Calculated properties

formula	system	theory	remark	result
MgCp2 adsorbed on hydroxylated α-Al2O3(0001), with 15.3 bridging OH per nm²	not dissociated, surface concentration 0.73E14 cm-2	RPBE-D3//r2SCAN+rVV10	not checked against measurements; partly dissociated, with a bond stretched by over 18%	E$_{ads}$ (negative for stable adsorption) -1.01 eV
H$_{2}$S adsorbed on hydroxylated monoclinic HfO$_{2}$($\bar{1}$11) with 2.3 × 10¹⁴ terminal and 2.3 × 10¹⁴ bridging OH per cm²	not dissociated, surface concentration 0.76E14 cm-2	HSE06-D3//r2SCAN+rVV10	not checked against measurements	E$_{ads}$ (negative for stable adsorption) -0.99 eV
Zr(NMe2)4 adsorbed on Ru(0001), with a full layer of H in fcc hollows	not dissociated, surface concentration 0.99E14 cm-2	r2SCAN+rVV10	not checked against measurements; partly dissociated, with a bond stretched by over 18%; a bond of the surface opens	E$_{ads}$ (negative for stable adsorption) -1.77 eV
SiH$_{3}$(NiPr$_{2}$) on hydroxylated α-cristobalite SiO$_{2}$(101) with 4.9 Q3 silanols per nm²	not dissociated, surface concentration 0.61E14 cm-2	RPBE-D3//r2SCAN+rVV10	the same calculation in r2SCAN+rVV10 missed its lab check	E$_{ads}$ (negative for stable adsorption) -0.72 eV
O$_{3}$ on F-terminated monoclinic ZrO$_{2}$($\bar{1}$11), 18.0 F per nm²	not dissociated, surface concentration 0.75E14 cm-2	ωB97M-V//r2SCAN+rVV10	not checked against measurements; the surface is metastable, as it has a lower form	E$_{ads}$ (negative for stable adsorption) -0.47 eV
Mo((CH3)3CN)2(N(CH3)2)2 adsorbed on Mo(321)	-	optB88-vdW//rev-vdW-DF2	the same calculation in rev-vdW-DF2 missed its lab check; some starts fell apart, so it may be short-lived	adsorption energy (negative values indicate binding) -4.67 eV; reaction energy to form it from solid molybdenum and gaseous CH$_{4}$, NH$_{3}$ and H$_{2}$ 5.45 eV
β-Si$_{3}$N$_{4}$(0001) with 6.0 Cl and 6.0 NH per nm² and adsorbed H$_{2}$S	not dissociated, surface concentration 0.67E14 cm-2	RPBE-D3//r2SCAN+rVV10	not checked against measurements	E$_{ads}$ (negative for stable adsorption) -0.17 eV
ZrCl$_{4}$ adsorbed on H-terminated Si(111), with one H on each top Si atom	not dissociated, surface concentration 0.87E14 cm-2	ωB97M-V//r2SCAN+rVV10	not checked against measurements	E$_{ads}$ (negative for stable adsorption) -0.45 eV
Ir(111) with adsorbed cyclo-CH$_{2}$CH$_{2}$CH$_{2}$CH$_{2}$CH$_{2}$CH$_{2}$CH$_{2}$CH$_{2}$	-	RPBE//rev-vdW-DF2	the same calculation in rev-vdW-DF2 missed its lab check	adsorption energy (negative values indicate binding) 0.54 eV; formation energy w.r.t. CH$_{4}$(g) + H$_{2}$(g) 7.33 eV
1-dimethylamino-2-methyl-2-propanol adsorbed on bare Cu(111)	coverage 1.14 per nm², intact	rev-vdW-DF2	the same calculation in r2SCAN+rVV10 missed its lab check	E$_{ads}$ (negative for stable adsorption) -0.75 eV